First-principles data

reaction CH3NCH* → CH3N* + CH* on Mo/Si-terminated tetragonal MoSi2(110); RPBE//rev-vdW-DF2; forward barrier E_a,fwd, referenced to the adsorbed reactant: 1.27 eV
cleavage of hydrogen from surface-bound CHNH, with HCN and H both staying adsorbed, on CoSi2(111) terminated by silicon; RPBE//rev-vdW-DF2; forward barrier E_a,fwd, referenced to the adsorbed reactant: 1.45 eV